Compound & Symmetry & Method & Bulk modulus B [GPa] \\
\hline
ilmenite-type ZnSnO3 & R-3 & PET-OMat-S (machine-learned potential) & 143 \\
hexagonal Nb4TiC2N3 & P-6m2 & MACE-MPA-0 (machine-learned potential) & 341 \\